{"formula": "Nb4MoSn2Si", "sg": "I4/mcm", "xc": "r²SCAN", "magnetic moment [μ_B/atom]": 0.0}